DFT results

SnGe2C2 (space group Imm2, No. 44) by LDA => formation energy 1.1 eV/atom
AgTl3P2Se2 (space group P-4m2) by vdW-DF3-opt1 => formation energy 0.1 eV/atom
CaPtGe (space group Imm2) by PBEsol => formation energy -0.9 eV/atom
Ta3Ru (space group Immm, No. 71) by PBEsol => formation energy -0.2 eV/atom